| Compound | Case | Functional | Remark | Quadrupole coupling C_Q of ⁶⁷Zn [MHz] | Field-gradient asymmetry η |
|---|---|---|---|---|---|
| low-density a-InGaZnO₄ (ρ = 4.75 g/cm³) | Zn atom (bonded to 4 O at 1.97 to 2.08 Å), sample 3, generated by quenching, no defect introduced | DFT-r2SCAN | such values missed their lab check; a learned potential made the glass | 11.4 | 0.29 |